Computed values

With PBEsol, we obtain for InGaP₂N₄O₂ in P1 a hole effective mass (harmonic mean over directions) of 1.789 m0 and an E_mix (ref. GaPN₂O and InPN₂O, both Cm) of -0.808 meV/atom.

With WC, we obtain for the (110) surface of LiCdPtSn in F4̄3m (film thickness 4.6 Å) (remark: doubtful) a mean density of states in a window of roughly ±0.2 eV centred on E_F of 0.401 states/eV per atom.